{"formula": "wurtzite gallium nitride", "sg": "#186", "case": "cadmium replacing gallium complexed with beryllium in an interstitial position (Cd_Ga–Be_i), charge +1, C1 but nearly Cs symmetry, local vibrational mode: the 4th highest of 7, in a phonon gap", "xc": "r²SCAN", "mode KE fraction on one Ga (2.55 Å from defect Be)": 0.02, "mode KE fraction on one Ga (2.29 Å from defect Be)": 0.02, "tilt of the defect Be atom's oscillation direction away from the c-axis [°]": 17}
{"formula": "zinc-blende GaAs", "sg": "F-43m", "case": "Mg on Ga's site next to interstitial H, charge 0, Cs symmetry, local vibrational mode: the 4th highest of 5, mainly a stretch of As-Mg", "xc": "r²SCAN", "remark": "the cell may be too small", "mode kinetic energy fraction on the defect Mg": 0.76, "squared amplitude of the normalised mass-weighted eigenvector on one As atom at a distance of 2.51 Å from the defect Mg": 0.13, "KE(As)/KE(mode) for As at 2.47 Å from defect Mg (higher ratio of 2 such atoms)": 0.05, "proportion of the vibrational mode's kinetic energy carried by an As neighbour 2.47 Å away from the Mg of the defect (lesser share of 2 such neighbours)": 0.04, "displacement angle θ relative to ⟨111⟩ (defect Mg) [°]": 24}
{"formula": "zinc-blende indium phosphide", "case": "nitrogen replacing phosphorus complexed with oxygen replacing phosphorus (N_P–O_P), charge -1, C1 but nearly Cs symmetry, local vibrational mode: the 4th highest of 5", "xc": "r²SCAN", "mode kinetic energy fraction on the defect O": 0.88, "squared amplitude of the normalised mass-weighted eigenvector on one In atom at a distance of 2.20 Å from the defect O": 0.03, "squared amplitude of the normalised mass-weighted eigenvector on one In atom at a distance of 2.18 Å from the defect O": 0.02, "displacement angle θ relative to ⟨110⟩ (defect O) [°]": 9}
{"formula": "hexagonal lanthana", "case": "carbon replacing lanthanum (C_La), charge +1, at a 4-fold site of O, 4-fold site of O and a 4-fold site of O, C1 symmetry, local vibrational mode: the 2nd highest of 6", "xc": "r²SCAN", "remark": "the structure may be metastable in r2SCAN", "mode kinetic energy fraction on the defect C": 0.75, "squared amplitude of the normalised mass-weighted eigenvector on one O atom at a distance of 1.31 Å from the defect C": 0.14, "KE(O)/KE(mode) for O at 1.30 Å from defect C (higher ratio of 2 such atoms)": 0.07, "proportion of the vibrational mode's kinetic energy carried by an O neighbour 1.30 Å away from the C of the defect (lesser share of 2 such neighbours)": 0.04, "tilt of the defect C atom's oscillation direction away from the c-axis [°]": 89}